Sc2CuGa3 [P3m1], (11-20) surface, 4.2 Å film | GGA-PBEsol | work function: 4.28 eV
nickel [#166], V_Ni^0 (site 1 of 2), 27-atom cell, μ_i = μ_i(pure element) | HISS (remark: doubtful: it includes the strain energy of another functional's geometry) | formation energy: -0.56 eV
Sr2FeO3 [#71] | PET-OMat-S (machine-learned potential) | volume: 15.4 Å³/atom
RbScTe2 [#166], (11-20) face, t_film = 10.6 Å | HSE | computed smallest direct gap: 1.790 eV
Ba3SrAu4Sn4 [#12] | GGA-PBEsol | volume: 29.9 Å³/atom
ScAl2Si [#119] | OFR2 | density of states within about 0.4 eV of the Fermi level: 0.362 states/eV per atom
Al3GaSe6 [#8] | GGA-PBEsol | mean electron effective mass: 0.38 m_e
Mg20NiRh15Bi4 [#107] | r²SCAN | lattice constant a: 6.374 Å | lattice constant c: 33.16 Å
LuAu3, (100)-oriented film, thickness ≈ 7 Å, Ag substituted for the outermost Au | r2SCAN-L | density of states within about 0.2 eV of the Fermi level: 0.375 states/eV per atom
Zr3SnSi [#65] | N12 | density of states within about 0.4 eV of the Fermi level: 0.743 states/eV per atom
EuVO4, (001) film, about 11 Å thick, with Se for the outermost O | HSEsol (remark: doubtful: the run may have ended in a false, metastable or unconverged electronic or spin state) | largest spin moment on one atom: 6.363 μB
Ge2BiSbSe5 [Cm], neutral Sb vacancy, 36-atom cell, from the pure elements | r²SCAN | formation energy: 1.29 eV
Ga3Al2P3Sb2 [R3m], S substituting for Sb (next to 4 Ga), 1 in 8 | DFT-LDA (remark: doubtful: it includes the strain energy of another functional's geometry) | substitution energy: -0.67 eV
MgSc3O [#221], V_O^0, 40-atom cell, μ_i = μ_i(pure element) | SevenNet-l3i5 (machine-learned potential) | formation energy: 6.54 eV
YZr3 [P63/mmc], (0001) surface, 7.8 Å film | mBEEF (remark: doubtful: it includes the strain energy of another functional's geometry) | surface energy: 1.46 J/m2
MgSc2B6, (10-10) film, about 14 Å thick ({11-20} on the underlying hexagonal axes), with Zr for the outermost Sc | GGA-PBEsol | density of states within about 0.2 eV of the Fermi level: 0.305 states/eV per atom
PbSnSSe [#8], Te_Se (next to 2 Pb and 3 Sn), 1/6 substitution | r2SCAN+rVV10 | substitution energy: 0.57 eV
LaPtBN [#129], Y_La, 1/8 substitution | HSEsol | density of states within about 0.4 eV of the Fermi level: 0.214 states/eV per atom
La6SnO12 [#148], V_La^0, calculated in a cell of 38 atoms | GGA-PBEsol | density of states within about 0.4 eV of the Fermi level: 1.050 states/eV per atom
CaTiN2 [#59], (100) face, t_film = 7.2 Å | DFT-LDA (remark: doubtful: it includes the strain energy of another functional's geometry) | surface energy: 1.41 J/m2
Ta2Mo2C3 [#12] | r2SCAN+SOC | density of states within about 0.2 eV of the Fermi level: 0.389 states/eV per atom
Y2V2O7 [#12], (110) face, t_film = 5.3 Å | PBEsol+DMFT | largest lasting moment of a d shell in the paramagnet: 0.813 μB | largest instantaneous moment of a d shell: 1.599 μB
1T-platinum ditelluride, Bi_Pt, 1/9 substitution | r²SCAN (remark: doubtful) | density of states within about 0.4 eV of the Fermi level: 0.370 states/eV per atom
FeCu4S4 [#121] | MS1 | density of states within about 0.4 eV of the Fermi level: 0.347 states/eV per atom | spin polarisation near the Fermi level: 66.20 % | largest spin moment on one atom: 3.231 μB
laurite (ruthenium disulfide), (110) face, t_film = 7.9 Å | DFT-LDA (remark: doubtful: the gap is so narrow that the bands may be crossed or inverted) | computed smallest direct gap: 0.184 eV; vs lab value: bulk RuS2 (Pa-3): smallest direct gap 1.85 eV
Sn3Ge4Se2Te5 [#8], V_Ge^0 (site 1 of 4), 42-atom cell, μ_i = μ_i(pure element) | GGA-PBEsol | formation energy: 0.35 eV
Ga2Al3O8 [#12] | DFT-LDA | density of states within about 0.4 eV of the Fermi level: 0.388 states/eV per atom
Cs5AgBr4 [#139], (110) face, t_film = 14.5 Å | PBEsol+D3 | ionization energy: 3.30 eV
SrCaNiZn [#160], (11-20) face, t_film = 6.3 Å | GGA-PBEsol | density of states within about 0.2 eV of the Fermi level: 0.698 states/eV per atom
bismuth vanadate [#52] | DD-r2SCANH | computed widest gap near the Fermi level: 3.634 eV | computed gap between filled and empty levels: 3.634 eV
Mg4In3Ga2 [C2/m], (110) surface, 8.0 Å film | MS-B86bl (remark: doubtful: the cells may differ in a second way, such as a distortion that only some of them made, so their differences needn't come from the stated change) | work function: 3.89 eV
CaNi4Sn2 [I4/mcm], Pt substituting for Ni, 1 in 16 | r²SCAN | density of states within about 0.4 eV of the Fermi level: 0.626 states/eV per atom